diffusion of the Ti self-interstitial along the coincidence interface of C54 TiSi2(001) with Si-terminated 3C-SiC(111), matched at 3:7 surface cells, rotated by 10.7°, SiC strained by 1.6% and 1%, with a the shortest axis and c the longest
functional: r2SCAN
remark: this method missed its lab check; an idealized interface; a path might leave an antisite behind
migration barrier along the easiest direction, referenced to bulk: 1.36 eV
migration barrier in the easiest direction minus the bulk's, plus the segregation energy: -0.60 eV

diffusion of the interstitial C along the coincidence interface of Si-terminated CoSi2(111) with β-Si3N4(0001), matched at 4:1 surface cells, rotated by 0°, Si3N4 strained by -1.2% and -1.2%
functional: RPBE
remark: the same calculation in r2SCAN missed its lab check; an idealized interface; the defect's lowest form includes an antisite, and might come apart; some host atoms leave their sites in the lowest form; depends on the coverage, as the cell is narrow
migration barrier along the easiest direction, referenced to bulk: 0.28 eV
migration barrier in the easiest direction minus the bulk's, plus the segregation energy: -0.64 eV

diffusion of the pair of substitutional S and a vacancy on Ti sites along the (011) twin boundary in C54 TiSi2, with a the shortest axis and c the longest
functional: RPBE
remark: not checked against measurements; a path might leave an antisite behind; the defect's lowest form includes an antisite, and might come apart
migration barrier along the easiest direction, referenced to bulk: 0.03 eV
migration barrier in the easiest direction minus the bulk's, plus the segregation energy: -0.76 eV

diffusion of the B interstitial or interstitialcy along the Σ5 (210)[001] symmetric tilt grain boundary in diamond-cubic Si, charge 0
functional: DD-PBE0
remark: not checked against measurements; its electronic state is unsure; a filled level lies in the conduction band, so the defect's own charge may not be the cell's
migration barrier along the easiest direction, referenced to bulk: 0.63 eV
migration barrier in the easiest direction minus the bulk's, plus the segregation energy: -0.40 eV

diffusion of the pair of substitutional Al and a vacancy on Ta sites along the Σ7 (21-30) twin boundary in WC-type TaN
functional: RPBE
remark: not checked against measurements; not relaxed in its magnetic state
migration barrier along the easiest direction, referenced to bulk: 0.23 eV
migration barrier in the easiest direction minus the bulk's, plus the segregation energy: -0.85 eV